DFT results

bare (110)-oriented tungsten surface, surface W atom (bonded to H and 10 W; level with the adsorbate-free surface's top heavy atom; one of 2 alike) beside reacted SiHMe3 (split into C3H9Si (on W) and H (on W)), coverage 0.88 per nm² | r2SCAN on r2SCAN+rVV10 geometries (remark: other products may be lower) | net Bader charge of the tungsten atom in the ground state 0.06 e | W Bader charge (core-hole state, incl. hole charge) -0.51 e
2H-WSe2, nearest-neighbor V(Se)–O(Se) pair, 2H polytype, at the measured lattice, charge 0 | r²SCAN | average Bader charge of 3 W atoms 1.7 Å from the defect center 1.11 e | average Bader charge of 6 Se atoms 3.5 Å from the defect center -0.56 e | average Bader charge of 6 Se atoms 3.7 Å from the defect center -0.53 e
2H-WS2, nearest-neighbor V(S)–N(S) pair, 2H polytype, at the measured lattice, charge +1 | r²SCAN | average Bader charge of 3 W atoms 1.9 Å from the defect center 1.50 e | average Bader charge of 6 S atoms 3.3 Å from the defect center -0.69 e | average Bader charge of 6 S atoms 3.7 Å from the defect center -0.66 e